Computed values

ZnO in the NaCl (B1) structure containing 8.33% lithium and 8.33% boron on the metal sites, stress-free, one quasi-random Zn40Li4B4O48 cell by r²SCAN+rVV10 → effective coordination number around Zn 5.5, mean bond length of zinc atoms 2.103 Å, effective coordination number around B 3.0, mean bond length of boron atoms 1.393 Å, effective coordination number around Li 5.1, mean bond length of lithium atoms 2.091 Å
rs-ZnO with 41.7 cation% Ca, stress-free, one quasi-random Zn28Ca20O48 cell by r²SCAN+rVV10 → effective coordination number around Zn 5.2, mean bond length of zinc atoms 2.134 Å, effective coordination number around Ca 5.9, mean bond length of calcium atoms 2.313 Å, effective coordination number around O 5.2, mean bond length of oxygen atoms 2.196 Å